HSE06 ΔSCF on r²SCAN+rVV10 geometries predicts that a C atom (in C2H5; bonded to 3 H and C) of reacted AlEt3 (split into C4H10Al (on Hf and O) and C2H5 (on Hf)) on clean (001)-oriented monoclinic HfO₂ surface (adsorbed at a surface density of 0.95 × 10¹⁴ per cm²) (remark: not checked against measurements; the surface is metastable, as it has a lower form; other products may be lower) has a C 1s core-level shift with respect to C bound to 3 H and one C in gas-phase triethylaluminum of -0.73 eV.